[GGA-PBE] HfNbSi₆V in P2: mean Hf-site bond distance (CN = 10) = 2.728 Å
[GGA-PBEsol] HfSi₄Zr in P2/c: mean Hf-site bond distance (CN = 10) = 2.799 Å